We ran HISS on the chlorine-decorated oxygen vacancy close to the a-Al2O3/bixbyite-In2O3(001) interface (2.4 Å past interface 1 into the bixbyite In2O3) (remark: one site in one model; shallow levels aren't counted) and found that its lowest-energy charge state throughout the gap of In2O3 (bixbyite) is 1 e.